DFT results

r²SCAN gives MgLu2RhO6 in No. 148 a formation energy of -2.70 eV atom⁻¹. GW (G₀W₀@PBE) predicts that KPO3 in No. 160 has a theoretical Eg of 6.36 eV. r2SCAN0 gives Tl3NbO4 in Imm2 a theoretical Eg of 4.26 eV. Measurements on SrTiO3 (Pm-3m) find an electronic permittivity of 6.2 (from n squared) and a refractive index of 2.3853 (at 640 nm). Measurements on SrTiO3 (phase not stated) find a size of the birefringence of 0.001 (single crystal, 99% 18O-substituted, ferroelectric, approximate low-temperature maximum, zero field, rotating analyzer). r2SCAN+D3(BJ) gives antiferrodistortive SrTiO3 an ε∞ (isotropic average) of 5.648, a mean long-wavelength refractive index of 2.377 and a Δn (ne − no) of 0.002. r²SCAN predicts that BaCd3Sn2O8 in Pm has an average bond length from Ba to its 7 closest atoms of 2.673 angstrom and an average bond length from Cd to its 7 closest atoms of 2.461 angstrom. HSE gives Ca2Mg3Pd in No. 166 (remark: doubtful) a density of states within about 0.2 eV of the Fermi energy of 0.385 states/eV per atom. HSE gives Be2Hg2STe3 in Pmm2 an a of 4.102 angstrom, a lattice constant b of 4.167 angstrom, a unit-cell parameter c of 12.17 angstrom, a crystallographic density Dx of 6.660 g/cm^3, an average nearest-neighbour interatomic distance of 2.512 angstrom and a minimum distance from Hg to its nearest neighbors of 2.584 angstrom. rVV10 predicts that AgNCO in No. 11 has an avg. NN distance (O) of 1.198 angstrom. SCAN gives TiMnRhSn in No. 216 a cell volume per atom of 14.7 Å³/atom. mBJ predicts that Ba3B2Ti3O12 in No. 189 (biaxially strained by -0.8% in the (0001) plane) has a theoretical direct gap Eg,dir of 3.423 eV. MACE-MPA-0 (machine-learned potential) predicts that Sr2ScNbO6 in No. 12 has a bulk elastic modulus of 143 GPa. r²SCAN gives AgAuI2 in No. 12 (remark: without LO-TO splitting) a maximum zone-center phonon frequency (no LO-TO splitting) of 200 1/cm. HSE predicts that InB4N3P2 in No. 8 has a cell volume per atom of 9.8 Å³/atom. As measured, unstrained Si3N4 (γ, spinel, Fd-3m) has a band gap of 5.05 eV (direct). HSE predicts that β-Si3N4 (under uniaxial strain of +2% in the [0001] direction, other dimensions fixed) has a theoretical direct gap Eg,dir of 5.722 eV. r²SCAN gives Th4N4BrF3 in No. 107 a softest optical mode frequency at q = 0 (negative if unstable) of -99.43 1/cm, an ε∞ (isotropic average) of 5.101, a mean long-wavelength refractive index of 2.259 and a Δn (ne − no) of -0.242. vdW-DF3-opt2 predicts that HfZr2SnO8 in No. 111 has a cell volume per atom of 11.2 Å³/atom. r²SCAN gives CSi11 in No. 156 a formation energy of 0.18 eV atom⁻¹. GGA-PBEsol gives Cu2SiO4 in No. 122 a softest optical mode frequency at q = 0 (negative if unstable) of 92.68 1/cm. GGA-PBEsol predicts that AuIn4AlTe8 in P-42m has a softest optical mode frequency at q = 0 (negative if unstable) of 24.92 1/cm, a direction-averaged lattice contribution to the thermal conductivity at 300 K of 0.993 W/m-K, a phonon thermal conductivity perpendicular to the c-axis at 300 K of 1.158 W/m-K and an orientation-averaged phonon thermal conductivity at 300 K for isotopically pure material of 0.998 W/m-K. LDA predicts that Cu3Au-type MnNi3 (remark: without LO-TO splitting) has a maximum zone-center phonon frequency (no LO-TO splitting) of 307 1/cm. GW (G₀W₀@PBE) predicts that half-Heusler TiPtGe in No. 216 (biaxially strained by +3% in the (110) plane) has a theoretical Eg of 0.94 eV. PET-MAD-S 1.6 (machine-learned potential) gives Ca2AuO2I in No. 166 an elastic tensor component C44 of 16.01 GPa, a Poisson's ratio (Voigt–Reuss–Hill average) of 0.318, a polycrystalline longitudinal sound velocity of 3.986 km/s, a polycrystalline shear wave velocity of 2.059 km/s and a Debye temperature ΘD from the average sound velocity of 246.7 K. GGA-PBEsol predicts that C15 NbCr2 in No. 227 (-0.8% strain applied along the [001] axis) has a softest optical mode frequency at q = 0 (negative if unstable) of 194.4 1/cm. r2SCAN+D3(BJ) predicts that AsSbOS2 in No. 129 has a cell volume per atom of 18.6 Å³/atom. LDA gives MgLaCuP2 in No. 156 a harmonic mean of the directional hole effective masses of 0.379 m_e, a Hill shear modulus of 46.89 GPa, a modulus of elasticity (Hill average) of 119.7 GPa, an elastic tensor component C11 of 161.0 GPa and an elastic tensor component C12 of 50.30 GPa. r²SCAN predicts that CdZn2WAs4 in No. 121 has a crystallographic density Dx of 6.287 g/cm^3, an average nearest-neighbour interatomic distance of 2.445 angstrom, an a of 5.841 angstrom, a unit-cell parameter c of 11.25 angstrom and a mean Cd-site bond distance (CN = 4) of 2.672 angstrom. HSE gives SrMg2P2 in I4/mmm a formation energy of -0.94 eV atom⁻¹. PBEsol0 predicts that LaYO4 in No. 1 (biaxially strained by +4.5% in the (010) plane) has a theoretical direct gap Eg,dir of 5.460 eV, a strain-induced change in total energy of 30.83 meV/atom and an average in-plane stress (tensile positive) of 7.111 GPa. PET-OMat-S (machine-learned potential) gives Li2InGaSe2Te2 in C2 a softest optical mode frequency at q = 0 (negative if unstable) of 55.10 1/cm. GGA-PBEsol predicts that TiRhCuAl in No. 216 has a formation energy of -0.63 eV atom⁻¹. r²SCAN gives W2V2CN3 in No. 6 a mean W-site bond distance (CN = 6) of 2.168 angstrom. PET-MAD-S 1.6 (machine-learned potential) predicts that Al4PAs2Sb in Pmm2 has a cell volume per atom of 23.8 Å³/atom.